With PBEsol+D3(BJ), we obtain for a two-dimensional crystal of GaIn$_{3}$Se$_{3}$Te (remark: doubtful: it includes the strain energy of another functional's geometry) an alloy formation energy referenced to the corresponding In$_{3}$GaSe$_{4}$ and In$_{3}$GaTe$_{4}$ sheets of 9.033 meV per atom.
With BLYP+D3, we obtain for the (10$\bar{1}$0) face of CdS$_{3}$Zn$_{2}$ (P31m) (17.5 Å thick layer) an electron affinity of 3.38 eV.